According to r2SCAN meta-GGA, Mo3V2Nb3 (space group Immm) has a heat of formation of -0.1 eV per atom.
According to r2SCAN+rVV10, TcK2Br6 (space group Fm-3m) has a theoretical minimum direct band gap of 1.70 eV.
According to r2SCAN meta-GGA, VCa2N3 (space group Cmce) has an average Bader charge of Ca of 1.50 e, an average Bader charge of V of 1.89 e and an average Bader charge of N of -1.63 e.
At the r2SCAN meta-GGA level, RuFeHf2 (space group P4/mmm) shows a wavelength of the dip in R(λ) of 580 nm and a reflectivity at the bottom of the spectral dip of 47 %.
At the r2SCAN+U level, CrGaF4 (space group C2/c) shows a Weiss temperature of -14 K.
According to r2SCAN meta-GGA, ScNiPt2 (space group I4/mmm) has an Im ε_inter at ħω = 3 eV of 19 and an Im ε_inter at ħω = 5 eV of 9.1.
According to r2SCAN meta-GGA, OsGd2LiO6 (space group P21/c) has an electron occupation of the 5d subshell per gadolinium atom of 1.2, a centre of gravity of the occupied Gd 5d states with respect to the top of the valence band of -4.07 eV, an electron occupation of the 4f subshell per gadolinium atom of 7.1, a centre of gravity of the occupied Gd 4f states with respect to the top of the valence band of -3.63 eV, an electron occupation of the 5d subshell per osmium atom of 5.3 and a centre of gravity of the occupied Os 5d states with respect to the top of the valence band of -4.44 eV.
According to r2SCAN meta-GGA, FeNi2 (space group Pnma) has an average Bader charge of Fe of 0.45 e and an average Bader charge of Ni of -0.22 e.
At the r2SCAN meta-GGA level, VMo3 (space group Fm-3m) shows a wavelength of the dip in R(λ) of 400 nm and a reflectivity at the bottom of the spectral dip of 55 %.
At the HSE06 hybrid DFT level, HgCu2SiTe3S (space group Cm) shows a theoretical minimum direct band gap of 0.91 eV, a bandgap calculated with spin–orbit coupling (SOC) of 0.68 eV and a theoretical min. direct gap (incl. SOC) of 0.80 eV.
According to r2SCAN meta-GGA, ScWFe4 (space group F-43m) has a Re εr at 633 nm wavelength of -0.30 and an optical dielectric constant (imaginary part, 633 nm) of 36.
According to r2SCAN meta-GGA, In14SnBi (space group P4/mmm) has a volume per atom of 27 A^3/atom.
According to r2SCAN meta-GGA, TaSr3N3 (space group P63/m) has a volume per atom of 21 A^3/atom.
At the r2SCAN meta-GGA level, Sc8CO3N3 (space group R-3m) shows a Sc 3d partial density of states at the Fermi level per eV per Sc atom of 0.52, a C 2p partial density of states at the Fermi level per eV per C atom of 0.012, an O 2p partial density of states at the Fermi level per eV per O atom of 0.043 and a N 2p partial density of states at the Fermi level per eV per N atom of 0.042.
According to r2SCAN meta-GGA, SnAu6Pd (space group P-6m2) has a volume per atom of 18 A^3/atom.
At the r2SCAN meta-GGA level, Ru4Rh2Pt3 (space group C2/m) shows a heat of formation of 0.0 eV per atom.
According to HSE06 hybrid DFT, VSbO4 (space group I41md) has a theoretical minimum direct band gap of 2.31 eV and a bandgap calculated with spin–orbit coupling (SOC) of 1.69 eV.
According to r2SCAN meta-GGA, Sn3PtIrRhLa3 (space group P-6) has an electric field gradient Vzz at Sn of -11.2 ×10²¹ V/m² and an EFG asymmetry parameter η at the Sn site of 0.81.
According to r2SCAN meta-GGA, AgPd2Rh (space group P4/mmm) has a heat of formation of 0.0 eV per atom.
At the r2SCAN+SOC level, YRbFr2Cl6 (space group Fm-3m) shows a r2SCAN+SOC band gap of 5.60 eV.
According to r2SCAN meta-GGA, CoMn3 (space group Cmcm) has an Im ε_inter at ħω = 0.5 eV of 32, an Im ε_inter at ħω = 0.75 eV of 29, an Im ε_inter at ħω = 1 eV of 33, an Im ε_inter at ħω = 1.25 eV of 32, an Im ε_inter at ħω = 1.5 eV of 25 and an Im ε_inter at ħω = 2 eV of 26.
At the r2SCAN+U level, Ga3CoLi3O8 (space group R-3m) shows a heat of formation of -2.0 eV per atom.
At the r2SCAN meta-GGA level, CaMg4Zn (space group Pmma) shows an average Bader charge of Ca of 1.29 e, an average Bader charge of Mg of 0.61 e and an average Bader charge of Zn of -3.74 e.
At the HSE06 hybrid DFT level, C2H8NBr (space group P21/m) shows a theoretical VBM–CBM gap of 6.3 eV.